DFT results

compound	symmetry	system	theory	remark	isotropic hyperfine parameter a for zirconium-91 [MHz]
2H-AlN	-	Zr incorporated on the Al sublattice (ZrAl), charge 0, spin 1/2, about Cs symmetry, nucleus: Zr with 5 N at 2.06 to 2.74 Å, part of the defect and with the most spin	r2SCAN on HSE06 geometries	hardly checked against measurements for such a metal; much of the isotropic part may be the PAW potential's error; the isotropic part is numerically unsure by about 3 MHz; the orbital term is left out, and may be large; the isotropic part lacks core polarization; in a test radical the isotropic part was over 25% off the all-electron value	73.6
HfZrO4	Pc	Rh on Hf's site, polar orthorhombic phase, Hf and Zr in alternate (001) planes, charge -2, spin 1/2, about C1 symmetry, nucleus: Zr with 7 O at 1.96 to 2.29 Å, 3.49 Å from the atom with the most spin	DD-PBE0 on HSE06 geometries	hardly checked against measurements for such a metal; the isotropic part is numerically unsure by about 3 MHz; the isotropic part lacks core polarization	1.42
monoclinic ZrO2	P21/c	Al on Zr's site next to interstitial H, charge -1, spin 1/2, about C1 symmetry, nucleus: Zr with 7 O at 2.03 to 2.31 Å, 3.92 Å from the atom with the most spin	r2SCAN on HSE06 geometries	hardly checked against measurements for such a metal; this charge is never the stable one; much of the isotropic part may be the PAW potential's error; the isotropic part is numerically unsure by about 3 MHz; the orbital term is left out, and may be large; the isotropic part lacks core polarization; in a test radical the isotropic part was over 25% off the all-electron value	6.84
tetragonal ZrSiO<sub>4</sub>	I4<sub>1</sub>/amd	P incorporated on the Si sublattice (PSi), charge 0, spin 1/2, about Cs symmetry, nucleus: Zr with 8 O at 2.19 to 2.33 Å, with the most spin	HSE06	hardly checked against measurements for such a metal; this charge is never the stable one; much of the isotropic part may be the PAW potential's error; the isotropic part is numerically unsure by about 3 MHz; the orbital term is left out, and may be large; the isotropic part lacks core polarization	161
m-HfO<sub>2</sub>	-	Zr–Zr defect pair (ZrHf–ZrHf), charge -1, spin 1/2, about C1 symmetry, nucleus: Zr with 7 O at 2.10 to 2.27 Å, part of the defect, 3.29 Å from the atom with the most spin	HSE06	hardly checked against measurements for such a metal; much of the isotropic part may be the PAW potential's error; the isotropic part is numerically unsure by about 3 MHz; the orbital term is left out, and may be large; the isotropic part lacks core polarization	42.3